{"compound": "vacancy-ordered double perovskite Cs2PtCl6", "space_group": "Fm-3m", "method": "MACE-MPA-0 (machine-learned potential)", "ΔEf [eV atom⁻¹]": -1.40}
{"compound": "CuPt-ordered Ga2AsSb", "space_group": "R3m", "system": "(11-20) surface, 4.2 Å film", "method": "PBE", "calculated band gap [eV]": 1.32, "experimental value": "bulk GaAs0.5Sb0.5 (alloy, F-43m): band gap 0.81 eV"}
{"compound": "TiPd4Te6Se4", "space_group": "P3m1", "system": "iodine substituting for tellurium (site 1 of 6), doped with 5.56% iodine", "method": "PBE+D3(BJ)", "cell parameter a [angstrom]": 3.872, "lattice parameter c [angstrom]": 26.12, "mean dopant-site bond length (CN = 3) [angstrom]": 2.779, "ΔV_atom/V_atom [%]": 0.660}
{"compound": "MnS2", "space_group": "P-1", "method": "PBE", "remark": "doubtful: the gap is so narrow that the bands may be inverted", "mh* (harmonic average over directions) [mₑ]": 1.137}